DFT results

With DFT-r2SCAN, we obtain for Ga on Ge's site next to a vacancy of O in rutile GeO2 in P42/mnm (charge -1, atom: Ga with 5 O at 1.87 to 1.91 Å, part of the defect) (remark: the vacancy's electrons may be shared out unevenly) a ground-state Bader charge of Ga of 1.96 e.

Calculations on an intermediate of the gas-phase silylation Ir(Me-amd)(CO)2 + Si2H6 → Ir(SiH3)(CO)2 + SiH3N(C(CH3)(NCH3))(CH3) (singlet, whose only reacting bonds are the old Ir-N and the new Ir-Si; Me-amd: N,N'-dimethylacetamidinate) with r2SCAN-D4//ωB97X-D3(BJ) (remark: not checked against measurements) yield a 298 K enthalpy referenced to the isolated reactants of -92.4 kJ/mol.

With DD-PBE0 on HSE06 geometries, we obtain for gold replacing indium (AuIn) in bixbyite diindium trioxide in Ia-3 (charge +1, spin 1/2, on the In site with 6 O at a mean 2.18 Å, about Ci symmetry, nucleus: In with 6 O at 2.13 to 2.23 Å, 3.87 Å from the atom with the most spin, mean of 2 alike) (remark: this charge is never the stable one; rough, as it's sensitive to the k-mesh; the isotropic part lacks core polarization) a ¹¹⁵In isotropic hyperfine constant of -27.2 MHz and an anisotropic ¹¹⁵In hyperfine interaction constant b (A∥ = a + 2b) of 2.61 MHz.

With r2SCAN+rVV10, we obtain for In-doped polar orthorhombic ZrO₂ (Pca2₁) with In on 6.25% of cation sites and charge-compensating vacancies on 1.56% of O sites ((001) thin film, in-plane biaxial strain 0%, one Zr₃₀In₂O₆₃ quasirandom supercell, homogeneous ferroelectric switching along the polar/spacer layer-exchange path) an anion switching displacement relative to the cations (mean) of 0.546 Å and a Z* of an anion averaged over its travel of -1.97 e.